DFT (LDA) run on ScCu2N2I [#187], neutral scandium vacancy defect, 24-atom supercell, elemental reference states (remark: doubtful: it includes the strain energy of another functional's geometry) finished: E_f = 4.11 eV
PET-OMAD-S (machine-learned potential) run on Bi2Sb2Se3Te3 [#8], neutral selenium vacancy defect (site 2 of 3), 30-atom supercell, elemental reference states (remark: doubtful: it includes the strain energy of another functional's geometry) finished: E_f = 2.06 eV
PET-OMat-S (machine-learned potential) run on TiTaAl4 [#38], neutral hydrogen at an interstitial site, 36-atom supercell, elemental reference states finished: E_f = 0.37 eV
DFT-r2SCAN run on Ag2Ti3TeP6O24 [#146], neutral phosphorus vacancy defect (site 2 of 2), 36-atom supercell, elemental reference states (remark: doubtful: it includes the strain energy of another functional's geometry) finished: E_f = 13.09 eV